1. Al3As2N (space group Imm2): rev-vdW-DF2 density of states within about 0.2 eV of the Fermi energy 0.026 states/eV per atom
2. BiCsHY (space group P3m1): PET-MAD-S 1.6 (machine-learned potential) bulk modulus B 18 GPa